First-principles data

| formula | space group | case | theory | remark | result |
|---|---|---|---|---|---|
| Zn3Au2La | P6/mmm, no. 191 | (0001) slab | r²SCAN | - | surface energy σ 1.1 J m⁻² |
| TbScGe | I4/mmm | - | r²SCAN | - | V/N 23 A^3/atom |
| Sn2BiYO7 | Imma, no. 74 | - | DD-RSH-CAM with spin-orbit coupling | - | calculated energy gap 4.5 eV |
| K5Te3 | I4/m, no. 87 | - | HSE | - | calculated energy gap 0.9 eV |
| Ta2LaKO7 | Amm2, no. 38 | - | r²SCAN | - | density 6.46 g cm⁻³; E_hull (compound itself excluded from the hull) 51 meV atom⁻¹; cohesive energy (E_coh) 6.89 eV per atom |
| Ir2Ca2Si | C2/c, no. 15 | - | r2SCAN+rVV10 | - | net magnetization 0.0 μB/atom |
| Cr5P4O16 | P-1, no. 2 | temperature: 300 | Boltzmann equation in the hybrid HSE06 | without scattering by spins | direction-averaged lattice thermal conductivity κ_lat at 300 K from the HSE06 phonon BTE 4.09 W/(m K); lowest principal lattice thermal conductivity (LTC) at 300 K from an HSE06 phonon BTE calculation 3.33 W/(m K); κL anisotropy (max/min) at 300 K from the HSE06 phonon BTE 1.41 |
| ZnBaSbF | P4/nmm, no. 129 | - | HSE | - | calculated minimum vertical gap between the valence and conduction bands 0.13 eV |